First-principles data

We ran HSE06 on Cr on C's site in C in Fd-3m (charge -1, spin 1/2, about D2d symmetry, nucleus: Cr with 12 C at 1.78 to 2.57 Å, part of the defect and with the most spin) (remark: not checked against measurements) and found that its quadrupole coupling eQVzz/h of ⁵³Cr is -24.9 MHz and its field-gradient asymmetry η is 0.00.

When the gas-phase formation of GeH₃NHC(CH₃)₃ and H₂ from GeH₄ and (CH₃)₃CNH₂ by protonolysis is calculated with ωB97X-D3(BJ), the Ge-H distance (reacting bond in the first reactant) is 1.53 Å, the Ge-H Mayer bond order (reacting bond in the first reactant) is 0.96, the Hirshfeld charge on the Ge in the first reactant is 0.24 e, the H-N distance (reacting bond in the second reactant) is 1.02 Å and the H-N Mayer bond order (reacting bond in the second reactant) is 0.99.

When EtCpH/Rh(100) (EtCpH: 1-ethylcyclopentadiene) is calculated with detailed balance with unit sticking on RPBE//rev-vdW-DF2 (remark: the same calculation in rev-vdW-DF2 missed its lab check on binding energies), the log10 of the desorption rate constant in s⁻¹ (200 °C) is 10.3, the log10 of the desorption rate constant in s⁻¹ (300 °C) is 11.7 and the log10 of the desorption rate constant in s⁻¹ (400 °C) is 12.7.

When an O atom (neighbours Zn at 1.87 Å (which has 4 O), Zn at 2.00 Å (4 O), Zn at 2.04 Å (4 O), Zn at 2.05 Å (4 O)) in non-crystalline Ga-Zn oxide of metal composition Ga:Zn = 1:5 (non-defective cell, melt-quench realization 7, spectrum broadened by 1 eV, photon energies calibrated using the experimental ZnO peak) is calculated with r2SCAN with a full core hole (remark: not checked against measurements; a learned potential made the glass), the peak cross-section of the O K-edge absorption (1st of 4 peaks) is 0.94 Mb, the peak cross-section of the O K-edge absorption (2nd of 4 peaks) is 0.79 Mb, the peak cross-section of the O K-edge absorption (3rd of 4 peaks) is 0.61 Mb and the peak cross-section of the O K-edge absorption (4th of 4 peaks) is 0.66 Mb.

We ran RPBE on r2SCAN+rVV10 geometries on a ferroelectric Pca2_1 ZrO₂(111) film sandwiched between Ru(0001) electrodes under short-circuit conditions (6 cation planes thick, hcp Ru strained to fit the film, abrupt single-domain model, polarization counted from cubic fluorite, with 1/2 O removed and 1/2 F added for each outermost cation at its top interface, polarized away from the top interface) (remark: not checked against measurements; includes any change in the interface's reconstruction) and found that its energy change from the stoichiometric interface (relative to O2 and F2 at 0 K, uncorrected) is -0.02 eV per O replaced.

When an O atom (of a hydroxyl; neighbours Ga at 1.86 Å (which has 4 O), In at 2.26 Å (5 O); H at 0.986 Å; 0.99 Å from the defect) at interstitial H (charge -1; as a hydroxyl; nearest metals Ga at 2.4 Å, In at 2.7 Å, Ga at 2.8 Å, Ga at 3.1 Å and Ga at 3.2 Å) in non-crystalline In-Ga oxide of metal composition In:Ga = 1:2 is calculated with r2SCAN (remark: such values missed their lab check; a learned potential made the glass; metals trap two of the electrons, and in HSE06 such forms are almost never as stable as charge +1; includes a lasting rearrangement of the glass), the quadrupole coupling C_Q of ¹⁷O is 6.54 MHz and the field-gradient asymmetry η is 0.67.

We ran LAK + defect scattering theory on a vanadium monovacancy next to an interstitial C atom in VSi₂ in P6₂22, #180 (in a hole beside the vacant site) (remark: not checked against measurements; only the initial slope, as a whole at.% may add far less) and found that its residual resistivity in the dilute limit (averaged over directions) is 94.1 μΩ cm per at.%.

We ran r2SCAN+rVV10 on a dangling bond on an As atom bonded to two Ga atoms and one In atom close to the In₀.₅Ga₀.₅As(110)/Al₂O₃ interface (1.0 Å into the In0.5Ga0.5As from interface 1, the upper (110) face of In0.5Ga0.5As against Al2O3, total charge 0, reaction: among the atoms of As• + HCl, a step that breaks As-Ga, Al-O, Al-O, Al-O, Al-Cl and O-H and forms As-Cl, Ga-O, Al-O, Al-H, O-Al, Al-O and Al-H) (remark: one path at one site in one model; may include a change elsewhere in the stack; the reactants have a lower arrangement; not checked against measurements) and found that its energy of the initial state relative to the neutral dangling bond alone and HCl in the gas is -0.09 eV.

When Zn incorporated on the Al sublattice next to O incorporated on the N sublattice in 2H-AlN (charge +1, spin 1/2, about Cs symmetry, nucleus: N with 3 Al at 1.86 to 1.90 Å and 1 Zn at 1.92 Å, 3.26 Å from the atom with the most spin, mean of 2 alike) is calculated with PBEsol on HSE06 geometries, the isotropic ¹⁴N hyperfine coupling a is 1.88 MHz, the axial ¹⁴N hyperfine coupling b (A∥ = a + 2b) is 4.51 MHz, the quadrupole coupling eQVzz/h of ¹⁴N is 1.27 MHz and the net spin on the atom (in its Voronoi cell) is 0.090 electrons.

We ran transition-state theory on rev-vdW-DF2//r2SCAN+rVV10 on the ligand transfer Cl* + Hacac → acac* + HCl, which hands acac to a top La atom (originally bonded to 8 Cl) on LaCl₃(101̄0) surface (cell area 1.96 nm²) (remark: r2SCAN+rVV10 missed its lab check on barriers; a lower path may exist; the products lie above the transition state) and found that its log10 of the rate of crossing the barrier in s⁻¹ (from the gas at 1 Torr, per free site, 250 °C) is 4.4, its log10 of the rate of crossing the barrier in s⁻¹ (from the gas at 1 Torr, per free site, 350 °C) is 3.8, its log10 of the rate constant of crossing the barrier in s⁻¹ (from the adsorbed state, 150 °C) is 5.5, its log10 of the rate constant of crossing the barrier in s⁻¹ (from the adsorbed state, 250 °C) is 7.0 and its log10 of the rate constant of crossing the barrier in s⁻¹ (from the adsorbed state, 350 °C) is 8.0.

When substitutional Sb solute on the Ru site at the core of a basal-slip ⟨a⟩ edge dislocation in Ru in P6₃/mmc, #194 (b = 1/3⟨11-20⟩, ξ ∥ ⟨1-100⟩, gliding on (0001), periodic images of the defect 9.3 Å apart along the line) is calculated with r2SCAN on PBEsol geometries (remark: this method missed its lab check in other metals), the binding energy to the dislocation (positive if they attract) is 2.12 eV.

We ran B3LYP-D4/C-PCM with no outer waters on the Pd(C₂O₄)₂²⁻ ion in water solution (square planar, singlet, ligand bound by 4 carboxyl O; ligand, in any protonation state: oxalate) and found that its bond length from Pd to the ligand's carboxyl O is 2.024 Å.

We ran harmonic transition-state theory on RPBE//rev-vdW-DF2 on the elementary step Si₃H₈* → SiH₃SiH₂SiH₂* + H* on the Si termination of NbSi₂(101̄2) at 16.3 nm⁻² F precoverage (A = 1.53 nm²) (remark: the surface itself rearranges; the layer rearranges into a lower form than its reference; it may split as it lands; the layer has a lower arrangement that the search missed; the barrier may be far too high, as the path may not begin at the reactant's lowest pose; counts from the reactant's rearranged layer; the top may be too high, as its layer is in a higher form than the reactant's; may include a further rebuilding of the surface; the reactant is unbound in this method, so this means little) and found that its log10 of the forward rate constant in s⁻¹ (200 °C) is -14.3, its log10 of the forward rate constant in s⁻¹ (300 °C) is -9.6 and its log10 of the forward rate constant in s⁻¹ (400 °C) is -6.2.

We ran r2SCAN+rVV10 on a gain peak (mostly the C-H stretch of CH3 bonded to Al and Hf; the lower in wavenumber of 2 such) in the infrared difference spectrum (after less before, reacting groups only, field normal to the surface, 20 cm-1 line width) of the step O-H* + AlMe3 → O-AlMe2* + CH4 on OH-covered monoclinic HfO₂(1̄11) (2.3 terminal OH nm⁻², 2.3 bridging OH nm⁻²) (simulation cell of 1.3 nm²) (remark: not checked against measurements; the product may have lower forms) and found that its infrared intensity gained (per cell, as that of one line of the same height) is 9.2 km/mol.

We ran r2SCAN-D4/SMD//B3LYP-D4 on the aqueous cleavage of the Si-N bond of Si(NH2)3-NH2 (a cluster model of silicon nitride) by F⁻ (2 further explicit waters, etchant at 1 mol/L, associative path) (remark: this method missed its lab check; the change with temperature is unreliable; ωB97M-V's Si-N barriers are far below those from measured etch rates) and found that its log10 of the Eyring rate per bond in s⁻¹ (80 °C, 1 mol/L of etchant) is 2.2.

We ran r2SCAN on F on N's site next to In on Ga's site in wurtzite GaN in P63mc (charge 0) and found that its Bader charge of Ga (one atom 3.3 Å from the defect's centre) is 1.62 e, its Bader charge of N (one atom 3.3 Å from the defect's centre) is -1.61 e, its Bader charge of N (mean over 2 atoms 3.4 Å from the defect's centre) is -1.60 e, its Bader charge of N (one atom 3.5 Å from the defect's centre) is -1.60 e and its Bader charge of Ga (mean over 3 atoms 3.9 Å from the defect's centre) is 1.62 e.

We ran r2SCAN+rVV10 on the reaction N-H* + WF6 → N-WF5* + HF (first ligand exchange) on (101̄0) face of β-Si₃N₄ bearing 4.5 NH₂ and 4.5 NH per 100 Å² (simulation cell of area 1.32 nm²) (remark: not checked against measurements; includes a rearrangement of the surface; other bonds change too) and found that its adsorption energy before reaction (negative if bound) is -1.28 eV.

We ran TASK on V_Si near the SiO₂/Si(111) interface (Si side of interface 1, 4.9 Å in, site bound to 4 Si) (remark: one site in one model; a nearby site is lower; a lower state of another sort isn't counted; the same calculation in HSE06 missed its lab check) and found that its transition level above valence band of Si (0/-1) is 0.70 eV.

We ran rev-vdW-DF2 on outward migration of atomic phosphorus at the aluminum-terminated (110) surface of Al₃Ti (P coverage 1.4 nm⁻², lowest-energy subsurface site (depth ≤ 2.15 Å) → lowest-energy adsorption site) (remark: not checked against measurements; a host atom moved far off its site; metastable, as a structure with a displaced host atom lies over 1 eV lower; the saddle leads to a state with a displaced host atom; not the effective barrier, as the route passes a lower minimum that would trap the atom) and found that its energy of the saddle point relative to the starting site (without zero-point energy) is 0.18 eV.

We ran r2SCAN on an O atom (bonded to 1 In, 1 Ga and 1 Zn; 2.83 Å from the defect) at an O vacancy holding one H (charge +1; as H on metal; the missing O was bonded to 2 In and 1 Ga; nearest metals Ga at 1.9 Å, In at 1.9 Å, In at 2.5 Å, Ga at 2.9 Å and Zn at 3.0 Å) in amorphous In-Ga-Zn oxide (In:Ga:Zn = 2:3:1) (remark: such values missed their lab check; a learned potential made the glass) and found that its quadrupole coupling C_Q of ¹⁷O is 5.88 MHz and its field-gradient asymmetry η is 0.54.

We ran r2SCAN+rVV10 on the band of the bend of OH bonded to B (mixed with the B-O stretch of OH bonded to B; the 2nd highest in wavenumber of 3 such; one mode per cell) at the reacting site before the step B-O-H* + Hf(NMe2)4 → B-O-Hf(NMe2)3* + HNMe2 (earlier: BCl3 binds at O-H and loses Cl as HCl, then H2O replaces the grafted group's Cl with OH, releasing HCl (twice)) on low-cristobalite SiO₂(101) (single-silanol coverage: 4.9 nm⁻²) (simulation cell of 1.6 nm²) (remark: not checked against measurements) and found that its infrared intensity (per cell, field normal to the surface) is 13 km/mol.

We ran DD-PBE0 on HSE06 geometries on an O self-interstitial next to Ge incorporated on the Zr sublattice in m-ZrO₂ (charge +1, spin 1/2, about C1 symmetry, nucleus: O with 4 Zr at 2.14 to 2.28 Å, 2.79 Å from the atom with the most spin) and found that its isotropic ¹⁷O hyperfine coupling a is -4.30 MHz, its axial ¹⁷O hyperfine coupling b (A∥ = a + 2b) is -3.01 MHz, its quadrupole coupling eQVzz/h of ¹⁷O is -0.76 MHz and its net spin on the atom (in its Voronoi cell) is 0.016 electrons.

We ran r2SCAN+rVV10 on one Sr atom on free-standing monolayer 1T-PtSe2 with one Se vacancy in the upper face (remark: this method missed its lab check) and found that its binding energy (at its deepest site, against the free atom, positive if bound) is 4.56 eV, its energy relative to the free atom (at the transition state for passing through) is -1.82 eV, its energy relative to bulk Sr (at its deepest site) is -2.58 eV, its energy relative to bulk Sr (at the transition state for passing through) is 0.16 eV, its energy relative to an adatom on the pristine sheet (at its deepest site) is -1.78 eV and its energy relative to an adatom on the pristine sheet (at the transition state for passing through) is 0.96 eV.

When an OH-treated Ga dangling bond (N3 back-bonded) near the SiO₂/Al₀.₂₅Ga₀.₇₅N interface on the polar faces (Al₀.₂₅Ga₀.₇₅N side of interface 1 with SiO₂ (Al₀.₂₅Ga₀.₇₅N(0001), metal polarity), distance 0.5 Å) is calculated with HSE06 (remark: one site in one model; the site was built around H, so may be tight; a lower structure may be missing; the passivant also bonds to other atoms; not checked against measurements), the passivation reaction energy (negative if exothermic) exchanging atoms with O2 molecules and H2 molecules (Fermi level at mid-gap of Al0.25Ga0.75N) is -3.57 eV and the passivation reaction energy (negative if exothermic) from H2O, releasing 1/2 H2 (Fermi level at mid-gap of Al0.25Ga0.75N) is -0.96 eV.